DFT results

According to DFT-r2SCAN, NiSi<sub>2</sub>(111) (Si-terminated)/WC-type TaN(0001) (Ta-terminated) CSL interface with Cl in place of Ni (one solute atom per 0.88 nm², matched at 7:12 surface cells, rotated by 10.9°, TaN strained by -1% and -1%) (remark: not checked against measurements; an idealized interface, with no sites tried inside the TaN; the host has moments that may be an artifact; the conductor would break within itself first) has a free surface segregation energy, bulk NiSi<sub>2</sub> substitutional site → NiSi<sub>2</sub> fracture surface (negative when surface-bound) of -5.54 eV.